DFT results

Compound, System, Functional, Mean separation of the defect's silicon atom from 4 neighbouring oxygen atoms [Å]
wurtzite ZnO, "Sn–Si defect pair (Sn_Zn–Si_Zn), q = +2, point group Cs", HSE06 at r2SCAN's lattice, 1.650